Formula	Space group	System	Method	Result
clean Si(100)-p(2×2) with buckled dimers	-	surface Si atom (bonded to 3 Si, and to N of the adsorbate; 0.4 Å below the adsorbate-free surface's top heavy atom) beside intact adsorbed HNEtMe, coverage 0.85 per nm²	r²SCAN on r²SCAN+rVV10 geometries	Bader charge on Si in the ground state 0.25 e; Si Bader charge (core-hole state, incl. hole charge) -0.56 e
alpha-quartz O$_{2}$Si	#154	Ge-Sn pair (Ge$_\text{Si}$–Sn$_\text{Si}$), charge 0	r²SCAN	Bader charge on a single Si atom at 3.5 Å from the defect centre 3.25 e; Bader charge on a single Si atom at 3.6 Å from the defect centre 3.25 e; Bader charge on a single Si atom at 3.8 Å from the defect centre 3.25 e; Bader charge on a single Si atom at 4.0 Å from the defect centre 3.25 e; Bader charge on a single Si atom at 4.1 Å from the defect centre 3.25 e; Bader charge on a single O atom at 4.3 Å from the defect centre -1.63 e